Simulation summary

According to r2SCAN, Fe₄Pd₂Pt₃ [C2/m] has a density of states at the Fermi level with spin-orbit coupling of 0.66 per eV per atom.
At the r2SCAN level, LaHf2N3 [P-3m1] shows a density of states at the Fermi level with spin-orbit coupling of 0.23 per eV per atom and an E_coh with spin-orbit coupling of 6.89 eV per atom.
At the r2SCAN level, Ba4Hg3In [I4/mmm] shows a density of states at the Fermi level with spin-orbit coupling of 0.71 per eV per atom.
According to r2SCAN, ScRhIr2B [P4/mmm] has a density of states at the Fermi level with spin-orbit coupling of 0.52 per eV per atom and an E_coh with spin-orbit coupling of 6.38 eV per atom.
At the r2SCAN level, Zr₂IrSi₂ [P4/mbm] shows a density of states at the Fermi level with spin-orbit coupling of 0.46 per eV per atom and an E_coh with spin-orbit coupling of 6.47 eV per atom.
According to r2SCAN, Lu₂OsAg [Fm3̄m] has a density of states at the Fermi level with spin-orbit coupling of 0.56 per eV per atom.
According to r2SCAN, BaAgInSn₂ [I4mm] has a density of states at the Fermi level with spin-orbit coupling of 0.35 per eV per atom.
According to r2SCAN, Ba₃ScHf₂O₉ [P3̄m1] has a density of states at the Fermi level with spin-orbit coupling of 0.39 per eV per atom.